Calculated properties

## In4SnBi4 (I4/m)
r2SCAN+rVV10 results
magnetization M: 0.00 μ_B/atom

## NaTi4SiN3 (No. 63)
r²SCAN results
magnetization M: 0.03 μ_B/atom

## LaNb3O9 (No. 62)
r²SCAN results
magnetization M: 0.00 μ_B/atom

## GeBr2 (No. 43)
r2SCAN+rVV10 results
magnetization M: 0.00 μ_B/atom